formula, space group, functional, "E_mix (ref. AlSiO3 and AlSiS3, both P-31m) [meV per atom]"
Al2Si2S5O, Cm, vdW-DF3-opt1, 63.20